{"compound": "orthorhombic BaGe3Sr", "space_group": "Cmcm", "system": "(001) face, 8.4 Å film", "method": "SG4", "density of states within about 0.2 eV of the Fermi energy [states/eV per atom]": 0.448}
{"compound": "Sc2C", "space_group": "P-3m1", "system": "Fe substituting for Sc, 1 in 18", "method": "r2SCAN meta-GGA", "a [Å]": 3.312, "volume change per atom [%]": -1.975}
{"compound": "1T-hafnium diselenide", "space_group": "P-3m1", "system": "2D sheet, 2 layers", "method": "r2SCAN+D3(BJ)", "mean nearest-neighbour (NN) spacing [Å]": 2.664, "geometric thickness (center to center of the outermost atoms) [Å]": 9.329, "average spacing between adjacent layers [Å]": 6.223}
{"compound": "LaRhSb2", "system": "slab model of the (100) surface, about 13 Å thick (on the ordered crystal's own axes)", "method": "r2SCAN meta-GGA", "density of states within about 0.2 eV of the Fermi energy [states/eV per atom]": 0.640}